DFT results

Task: estimate the HSE result for Zn$_{20}$Fe$_{2}$Zr (#227).
Answer: V/N 14.5 A^3/atom

Task: estimate the HSE result for a (110)-oriented surface of Mn$_{5}$Nb$_{4}$Zr (#123) (8.6 Å thick layer).
Answer: net magnetic moment μ 0.73 μB per atom